compound & case & functional & remark & result \\
\hline
wurtzite Al0.67Sc0.33N with La on 8.33% of the cation sites & (0001) film at -3% biaxial strain, one quasi-random Al28Sc16La4N48 cell, single domain & LDA & not checked against measurements & elastic modulus C11 261 GPa; elastic modulus C12 151 GPa; elastic modulus C13 125 GPa; elastic modulus C33 249 GPa; elastic modulus C44 58 GPa \\
wurtzite AlN with Ga on 16.7% of the cation sites and Gd on 16.7% of the cation sites & stress-free, one quasi-random Al32Ga8Gd8N48 cell, single domain & r²SCAN+rVV10 & not checked against measurements & elastic modulus C11 302 GPa; elastic modulus C12 136 GPa; elastic modulus C13 113 GPa; elastic modulus C33 303 GPa; elastic modulus C44 87 GPa \\
polar Pca2₁ Hf$_{0.5}$Zr$_{0.5}$O$_2$ with cation-site fractions of 3.12% Ga and 3.12% Ta & cell and ions relaxed to zero stress, single Hf$_{15}$Zr$_{15}$GaTaO$_{64}$ SQS cell, single-domain state, 1 along the long axis, 3 along P measured from the fluorite phase & r²SCAN & not checked against measurements & elastic modulus C11 337 GPa; elastic modulus C22 392 GPa; elastic modulus C33 392 GPa; elastic modulus C23 127 GPa; elastic modulus C13 96 GPa; elastic modulus C12 126 GPa \\
polar Pca2₁ phase of Hf$_{0.5}$Zr$_{0.5}$O$_2$ with 12.5 cat.% In and compensating vacancies on 3.12% of O sites & cell and ions relaxed to zero stress, single Hf$_{14}$Zr$_{14}$In$_4$O$_{62}$ SQS cell, single-domain state, 1 along the long axis, 3 along P measured from the fluorite phase & HSE06 & not checked against measurements & elastic modulus C11 294 GPa; elastic modulus C22 381 GPa; elastic modulus C33 387 GPa; elastic modulus C23 127 GPa; elastic modulus C13 87 GPa; elastic modulus C12 115 GPa \\
wurtzite AlN with 41.7% Sc on the cation sublattice & (0001) film, -1% epitaxial strain, one Al$_{28}$Sc$_{20}$N$_{48}$ SQS supercell, single-domain state & LDA & not checked against measurements & elastic modulus C11 302 GPa; elastic modulus C12 165 GPa; elastic modulus C13 148 GPa; elastic modulus C33 163 GPa; elastic modulus C44 97 GPa \\
aluminum-substituted HfO$_2$ in the polar oIII phase (Pca2_1, 12.5 cat.% dopant aggregated on neighboring cation sites, compensated by V_O on 3.12% of the O sublattice) & cell and ions relaxed to zero stress, Hf$_{28}$Al$_4$O$_{62}$ cell, single-domain state, 1 along the long axis, 3 along P measured from the fluorite phase & r²SCAN+rVV10 & not checked against measurements & elastic modulus C11 323 GPa; elastic modulus C22 377 GPa; elastic modulus C33 373 GPa; elastic modulus C23 126 GPa; elastic modulus C13 93 GPa; elastic modulus C12 132 GPa \\
wurtzite ZnO with 16.7% Be on the cation sublattice & single-domain, fully relaxed Zn$_{40}$Be$_8$O$_{48}$ supercell, one special quasi-random structure & r²SCAN & not checked against measurements & elastic modulus C11 230 GPa; elastic modulus C12 128 GPa; elastic modulus C13 113 GPa; elastic modulus C33 243 GPa; elastic modulus C44 47 GPa \\
polar orthorhombic Pca21 phase of ZrO$_2$ in which lanthanum replaces 6.25% of the cations, filling consecutive cation planes normal to c one at a time, and 1.56% of the oxygen atoms are removed for charge balance & cell and ions relaxed to zero stress, Zr$_{30}$La$_2$O$_{63}$ cell, single-domain state, 1 along the long axis, 3 along P measured from the fluorite phase & HSE06 & not checked against measurements & elastic modulus C11 315 GPa; elastic modulus C22 374 GPa; elastic modulus C33 364 GPa; elastic modulus C23 119 GPa; elastic modulus C13 95 GPa; elastic modulus C12 124 GPa \\
Zn and Si co-doped wurtzite GaN (12.5% and 12.5% of cation sites, respectively) & single-domain, fully relaxed Ga$_{36}$Zn$_6$Si$_6$N$_{48}$ supercell, one special quasi-random structure & HSE06 & not checked against measurements & elastic modulus C11 358 GPa; elastic modulus C12 131 GPa; elastic modulus C13 98 GPa; elastic modulus C33 388 GPa; elastic modulus C44 98 GPa \\
polar Pca2₁ Hf$_{0.5}$Zr$_{0.5}$O$_2$ with cation-site fractions of 3.12% Mg and 3.12% W & cell and ions relaxed to zero stress, single Hf$_{15}$Zr$_{15}$MgWO$_{64}$ SQS cell, single-domain state, 1 along the long axis, 3 along P measured from the fluorite phase & HSE06 & not checked against measurements & elastic modulus C11 315 GPa; elastic modulus C22 396 GPa; elastic modulus C33 389 GPa; elastic modulus C23 123 GPa; elastic modulus C13 84 GPa; elastic modulus C12 119 GPa \\
polar orthorhombic (Pca21) HfO2 with Y on 12.5% of the cation sites and compensating vacancies on 3.12% of the O sites & (111) film at 0% biaxial strain, one quasi-random Hf28Y4O62 cell, single domain, axis 1 the long one and 3 along the polarization as counted from fluorite & GGA-PBEsol & not checked against measurements & elastic modulus C11 327 GPa; elastic modulus C22 372 GPa; elastic modulus C33 375 GPa; elastic modulus C23 129 GPa; elastic modulus C13 111 GPa; elastic modulus C12 141 GPa \\
polar Pca2₁ phase of HfO$_2$ with 12.5 cat.% In and compensating vacancies on 3.12% of O sites & cell and ions relaxed to zero stress, single Hf$_{28}$In$_4$O$_{62}$ SQS cell, single-domain state, 1 along the long axis, 3 along P measured from the fluorite phase & LDA & not checked against measurements & elastic modulus C11 373 GPa; elastic modulus C22 387 GPa; elastic modulus C33 378 GPa; elastic modulus C23 139 GPa; elastic modulus C13 123 GPa; elastic modulus C12 159 GPa \\
polar Pca2₁ ZrO$_2$ with cation-site fractions of 3.12% Al and 3.12% Ta & cell and ions relaxed to zero stress, single Zr$_{30}$AlTaO$_{64}$ SQS cell, single-domain state, 1 along the long axis, 3 along P measured from the fluorite phase & r²SCAN+rVV10 & not checked against measurements & elastic modulus C11 350 GPa; elastic modulus C22 381 GPa; elastic modulus C33 377 GPa; elastic modulus C23 125 GPa; elastic modulus C13 101 GPa; elastic modulus C12 133 GPa \\
wurtzite GaN with Zn on 25% of the cation sites and Mo on 8.33% of the cation sites & stress-free, one quasi-random Ga32Zn12Mo4N48 cell, single domain & HSE06 & not checked against measurements & elastic modulus C11 283 GPa; elastic modulus C12 112 GPa; elastic modulus C13 90 GPa; elastic modulus C33 312 GPa; elastic modulus C44 77 GPa \\
polar orthorhombic (Pca21) ZrO2 with Tm on 12.5% of the cation sites and compensating vacancies on 3.12% of the O sites & stress-free, one quasi-random Zr28Tm4O62 cell, single domain, axis 1 the long one and 3 along the polarization as counted from fluorite & LDA & not checked against measurements; the polar phase is strongly distorted & elastic modulus C11 354 GPa; elastic modulus C22 402 GPa; elastic modulus C33 389 GPa; elastic modulus C23 145 GPa; elastic modulus C13 122 GPa; elastic modulus C12 153 GPa \\
wurtzite Al$_{0.83}$Sc$_{0.17}$N with 2.08% In on the cation sublattice & single-domain, fully relaxed Al$_{39}$Sc$_8$InN$_{48}$ supercell, one special quasi-random structure & r²SCAN+rVV10 & not checked against measurements & elastic modulus C11 347 GPa; elastic modulus C12 144 GPa; elastic modulus C13 125 GPa; elastic modulus C33 289 GPa; elastic modulus C44 106 GPa \\
In and Lu co-doped wurtzite AlN (4.17% and 4.17% of cation sites, respectively) & single-domain, fully relaxed Al$_{44}$In$_2$Lu$_2$N$_{48}$ supercell, one special quasi-random structure & r²SCAN+rVV10 & not checked against measurements & elastic modulus C11 376 GPa; elastic modulus C12 140 GPa; elastic modulus C13 112 GPa; elastic modulus C33 352 GPa; elastic modulus C44 112 GPa \\
Ti-doped polar orthorhombic HfO$_2$ (Pca2₁) with Ti on 12.5% of cation sites & ε$_{biax}$ = -2%, (001) film, one Hf$_{28}$Ti$_4$O$_{64}$ SQS, monodomain, axes: 1 long, 3 along P (P = 0 in fluorite) & r²SCAN+rVV10 & not checked against measurements & elastic modulus C11 469 GPa; elastic modulus C22 422 GPa; elastic modulus C33 432 GPa; elastic modulus C23 154 GPa; elastic modulus C13 138 GPa; elastic modulus C12 199 GPa \\
Zn and Ti co-doped wurtzite GaN (4.17% and 4.17% of cation sites, respectively) & single-domain, fully relaxed Ga$_{44}$Zn$_2$Ti$_2$N$_{48}$ supercell, one special quasi-random structure & HSE06 & not checked against measurements & elastic modulus C11 354 GPa; elastic modulus C12 134 GPa; elastic modulus C13 101 GPa; elastic modulus C33 381 GPa; elastic modulus C44 96 GPa \\
polar Pca2₁ ZrO$_2$ with cation-site fractions of 9.38% Y and 9.38% V & cell and ions relaxed to zero stress, single Zr$_{26}$Y$_3$V$_3$O$_{64}$ SQS cell, single-domain state, 1 along the long axis, 3 along P measured from the fluorite phase & r²SCAN & not checked against measurements; the polar phase is strongly distorted & elastic modulus C11 233 GPa; elastic modulus C22 333 GPa; elastic modulus C33 354 GPa; elastic modulus C23 129 GPa; elastic modulus C13 77 GPa; elastic modulus C12 91 GPa \\
Zn and Si co-doped wurtzite AlN (16.7% and 16.7% of cation sites, respectively) & (0001) film, 0% epitaxial strain, one Al$_{32}$Zn$_8$Si$_8$N$_{48}$ SQS supercell, single-domain state & r²SCAN & not checked against measurements & elastic modulus C11 384 GPa; elastic modulus C12 134 GPa; elastic modulus C13 104 GPa; elastic modulus C33 387 GPa; elastic modulus C44 111 GPa \\
Ge-doped polar orthorhombic Hf$_{0.5}$Zr$_{0.5}$O$_2$ (Pca2₁) with Ge on 9.38% of cation sites & cell and ions relaxed to zero stress, single Zr$_{15}$Hf$_{14}$Ge$_3$O$_{64}$ SQS cell, single-domain state, 1 along the long axis, 3 along P measured from the fluorite phase & GGA-PBEsol & not checked against measurements & elastic modulus C11 288 GPa; elastic modulus C22 371 GPa; elastic modulus C33 379 GPa; elastic modulus C23 135 GPa; elastic modulus C13 95 GPa; elastic modulus C12 118 GPa \\
wurtzite Al0.67Sc0.33N with Lu on 12.5% of the cation sites & stress-free, one quasi-random Al26Sc16Lu6N48 cell, single domain & GGA-PBEsol & not checked against measurements & elastic modulus C11 266 GPa; elastic modulus C12 153 GPa; elastic modulus C13 133 GPa; elastic modulus C33 150 GPa; elastic modulus C44 100 GPa \\
polar o-phase HfO$_2$ (Pca2_1) doped with Al on 6.25% of cation sites, with 1.56% of the O sites vacant for charge compensation and a further 1.56% vacant uncompensated & cell and ions relaxed to zero stress, single Hf$_{30}$Al$_2$O$_{62}$ SQS cell, single-domain state, 1 along the long axis, 3 along P measured from the fluorite phase & GGA-PBEsol & not checked against measurements & elastic modulus C11 344 GPa; elastic modulus C22 378 GPa; elastic modulus C33 380 GPa; elastic modulus C23 129 GPa; elastic modulus C13 106 GPa; elastic modulus C12 137 GPa \\
polar orthorhombic (Pca21) ZrO2 with S on 3.12% of the anion sites & cell and ions relaxed to zero stress, Zr$_{32}$O$_{62}$S$_2$ cell, single-domain state, 1 along the long axis, 3 along P measured from the fluorite phase & LDA & not checked against measurements & elastic modulus C11 387 GPa; elastic modulus C22 357 GPa; elastic modulus C33 335 GPa; elastic modulus C23 129 GPa; elastic modulus C13 122 GPa; elastic modulus C12 175 GPa \\
polar orthorhombic (Pca21) Hf0.5Zr0.5O2 with Y on 6.25% of the cation sites and compensating vacancies on 1.56% of the O sites & (111) film at +2% biaxial strain, one quasi-random Hf15Zr15Y2O63 cell, single domain, axis 1 the long one and 3 along the polarization as counted from fluorite & r²SCAN+rVV10 & not checked against measurements & elastic modulus C11 305 GPa; elastic modulus C22 368 GPa; elastic modulus C33 368 GPa; elastic modulus C23 113 GPa; elastic modulus C13 84 GPa; elastic modulus C12 110 GPa \\
polar orthorhombic (Pca21) ZrO2 with Mg on 3.12% of the cation sites and Nb on 6.25% of the cation sites & stress-free, one quasi-random Zr29Nb2MgO64 cell, single domain, axis 1 the long one and 3 along the polarization as counted from fluorite & r²SCAN & not checked against measurements & elastic modulus C11 329 GPa; elastic modulus C22 377 GPa; elastic modulus C33 372 GPa; elastic modulus C23 120 GPa; elastic modulus C13 91 GPa; elastic modulus C12 123 GPa \\
polar Pca2₁ phase of Hf$_{0.5}$Zr$_{0.5}$O$_2$ with 3.12 cat.% Sr and compensating vacancies on 1.56% of O sites & ε$_{biax}$ = +2%, (001) film, one Zr$_{16}$Hf$_{15}$SrO$_{63}$ SQS, monodomain, axes: 1 long, 3 along P (P = 0 in fluorite) & r²SCAN & not checked against measurements & elastic modulus C11 195 GPa; elastic modulus C22 344 GPa; elastic modulus C33 340 GPa; elastic modulus C23 101 GPa; elastic modulus C13 53 GPa; elastic modulus C12 53 GPa \\
Ce-doped polar orthorhombic HfO$_2$ (Pca2₁) with Ce on 6.25% of cation sites & ε$_{biax}$ = -1%, (111) film, one Hf$_{30}$Ce$_2$O$_{64}$ SQS, monodomain, axes: 1 long, 3 along P (P = 0 in fluorite) & r²SCAN & not checked against measurements & elastic modulus C11 399 GPa; elastic modulus C22 415 GPa; elastic modulus C33 407 GPa; elastic modulus C23 142 GPa; elastic modulus C13 125 GPa; elastic modulus C12 161 GPa \\
wurtzite AlN with 33.3% La on the cation sublattice & (0001) film, -1% epitaxial strain, one Al$_{32}$La$_{16}$N$_{48}$ SQS supercell, single-domain state & r²SCAN & not checked against measurements & elastic modulus C11 209 GPa; elastic modulus C12 118 GPa; elastic modulus C13 101 GPa; elastic modulus C33 238 GPa; elastic modulus C44 42 GPa \\
Be and Sn co-doped wurtzite GaN (12.5% and 12.5% of cation sites, respectively) & single-domain, fully relaxed Ga$_{36}$Be$_6$Sn$_6$N$_{48}$ supercell, one special quasi-random structure & HSE06 & not checked against measurements & elastic modulus C11 345 GPa; elastic modulus C12 125 GPa; elastic modulus C13 96 GPa; elastic modulus C33 362 GPa; elastic modulus C44 95 GPa \\
wurtzite BeO with Zn on 50% of the cation sites & stress-free, one quasi-random Be24Zn24O48 cell, single domain & r²SCAN & not checked against measurements & elastic modulus C11 274 GPa; elastic modulus C12 127 GPa; elastic modulus C13 113 GPa; elastic modulus C33 296 GPa; elastic modulus C44 70 GPa \\